Simulation summary

Task: estimate the harmonic transition-state theory on r2SCAN+rVV10//rev-vdW-DF2 result for the elementary step *ScI3 → *ScI2 + *I over Sc/Si-terminated ScSi(010) (lattice parameters ordered c < a < b) (remark: the same calculation in rev-vdW-DF2 missed its lab check on barriers).
Answer: decadic logarithm of the forward rate coefficient in s⁻¹ at 200 °C 5.8, decadic logarithm of the forward rate coefficient in s⁻¹ at 300 °C 6.9, decadic logarithm of the forward rate coefficient in s⁻¹ at 400 °C 7.8 and common logarithm of the reaction probability per molecule striking the surface from the gas at 300 °C 0.0